First-principles data

compound, space group, functional, remark, NiAgCu3–NiAlCu3 mixing energy (R3m endmembers as reference) [meV/atom]
Ag2AlCu9Ni3, "Cm, No. 8", HISS, doubtful: it includes the strain energy of another functional's geometry, -27.09
AgAl2Cu9Ni3, "Cm, No. 8", HISS, doubtful: it includes the strain energy of another functional's geometry, 37.48